Computed values

When (0001)-oriented α-quartz SiO2 taken from a bare surface of siloxane bridges to a loading of 2.8 adsorbed HBr per nm² (surface area of 1.44 nm² per cell) is calculated with r2SCAN+rVV10 (remark: a rebuilt layer, which a real surface needn't reach), the nbb,broken per simulation cell is 4.
When HCl-exposed a-HfO2 (initially 6.7 OH/nm²), HCl uptake 5.0 nm⁻² (surface area of 1.20 nm² per cell) is calculated with r2SCAN+rVV10 (remark: a rebuilt layer, which a real surface needn't reach; one patch of a glass that a learned potential made), the nbb,broken per simulation cell is 5.